I transfer to the surface (SiI3OCH3* → SiI2OCH3* + I*) on the Si-terminated NbSi2(10-12) slab with a preadsorbed O layer of 11.7 atoms nm⁻², supercell area of 1.53 nm²
functional: optB88-vdW//rev-vdW-DF2
remark: the same calculation in rev-vdW-DF2 missed its lab check on clean surfaces' barriers; the surface itself rearranges; the layer rearranges into a lower form than its reference; the layer rearranges into a higher form than its reference, and a lower one may exist; the layer has a lower arrangement that the search missed; may include a further rebuilding of the surface
reverse barrier height, Eb,rev, from products at infinite separation on the surface: 1.72 eV

cleavage of SiH3Cl* into SiH3* + Cl* on a δ-Ni2Si(100) slab (cell axes b < a < c) terminated by Ni and pre-covered by 13.4 Si per nm², supercell area of 1.05 nm²
functional: rev-vdW-DF2
remark: this method missed its lab check on clean surfaces' barriers; the surface itself rearranges
reverse barrier height, Eb,rev, from products at infinite separation on the surface: 1.91 eV

the reaction SiH3CH3* → CH3* + SiH3* on Ni/Si-terminated NiSi(111) precovered with 0.6 iPr-dad per nm², 1.54 nm² cell, iPr-dad: 1,4-diisopropyl-1,4-diazabutadiene
functional: rev-vdW-DF2
remark: this method missed its lab check on clean surfaces' barriers; a lower path, on which other bonds change too, may exist
reverse barrier height, Eb,rev, from products at infinite separation on the surface: 2.92 eV
apparent activation barrier, referenced to the gas-phase reactant: 1.33 eV

H transfer to the surface (SiH3Cl* → SiH2Cl* + H*) on the Si-terminated (112) slab of tetragonal WSi2 with a preadsorbed W layer of 18.5 atoms nm⁻², supercell area of 1.24 nm²
functional: optB88-vdW//rev-vdW-DF2
remark: the same calculation in rev-vdW-DF2 missed its lab check on clean surfaces' barriers; an adsorbed state may be short-lived; the surface itself rearranges; the layer rearranges into a higher form than its reference, and a lower one may exist; the layer is metastable; only an estimate, as no saddle converged; a reactant or product has no intact minimum
reverse barrier height, Eb,rev, from products at infinite separation on the surface: 1.36 eV